Simulation summary

According to DFT-PBEsol, Zr6MnFe2Rh3 (Cmmm) (remark: doubtful: it relaxed to a cell whose proportions differ from the given one's by over 8%) has a heat of formation of -0.50 eV atom⁻¹.
At the optB88-vdW level, HfSn3O8 (P-4m2) shows a volume of 14.3 Å^3/atom.
According to DFT-HSE06, FeRu3Ga12 (Amm2) (+1.2% biaxial strain in the (001) plane) (remark: without LO-TO splitting) has a highest-frequency Γ mode without LO–TO splitting of 333 1/cm.
According to PBEsol+D3(BJ), Zn4As2IBr (I-4) ((100) in-plane biaxial strain of -1.6%) has a calculated lowest direct bandgap of 1.148 eV.